First-principles data

GdNiAl [P-62m], (10-10) facet, 5.9 Å slab; DFT-HSE06 (remark: doubtful: it includes the strain energy of another functional's geometry); surface energy 1.42 J/m²
Au3Sb2 [Ibam], P substituting for Sb, 12.5% P; DFT-PBEsol; cell parameter a 6.519 Å; cell parameter along the b axis 11.29 Å; lattice parameter c 5.829 Å; mean dopant–neighbour distance over the 7 closest atoms 2.636 Å; per-atom volume change ΔV/V0 -2.438 %